DFT results

| crystal | system | functional | remark | removal energy (at the easiest site found, with any ligands taken from the surface) [eV] |
|---|---|---|---|---|
| Si(111), each top Si atom capped by one H, after adsorption of 0.9 HF nm⁻² | removal of one surface atom as SiF(g), 1.15 nm² slab cell | rev-vdW-DF2//r²SCAN+rVV10 | not checked against measurements; a rebuilt layer, which a real surface needn't reach; an upper bound | 5.85 |